Computed values

Crystal & Symmetry & System & Functional & Largest lasting moment of a d shell in the paramagnet [μB] & Largest instantaneous moment of a d shell [μB] \\
\hline
niobium trisulfide-I & P$\bar{1}$ & Nb-site Bi (BiNb) (site 1 of 2), 1 of 8 replaced & PBEsol+DMFT & 0.093 & 1.651 \\
Mg$_5$Ni$_3$O$_8$ & R$\bar{3}$m & neutral antisite Ni on the Mg sublattice (NiMg) (site 1 of 3), periodic cell with 32 atoms & PBEsol+DMFT & 1.888 & 1.915 \\